Q: What does hybrid DFT (HSE06) give for rhombohedral LaLi₆Sb₂As (R3m, No. 160)?
A: The computed E_gap is 0.70 eV.